Ca5In (P4/mmm), neutral Ca-site vacancy (site 2 of 3), calcium-rich, 24 atoms/cell by DFT (PBEsol) => E_form 1.5 eV